Calculated properties

an adatom of H on free-standing monolayer WSe2 (2H) under 2% biaxial tension was studied in rev-vdW-DF2 (remark: the same atoms are lower as another defect; not checked against measurements), where its ΔH<sub>f</sub>(q = 0) vs H<sub>2</sub> gas equals 1.93 eV.
Within HSE06 hybrid DFT, Mo_S in free-standing monolayer 2H-MoS<sub>2</sub> under 2% biaxial compressive strain (remark: not checked against measurements) is found to have an E<sub>form</sub> (neutral, ref. bcc Mo and α-S) of 4.78 eV, an E<sub>f</sub> (q = 0, Mo-rich) of 3.34 eV and an E<sub>f</sub> (q = 0, S-rich) of 7.66 eV.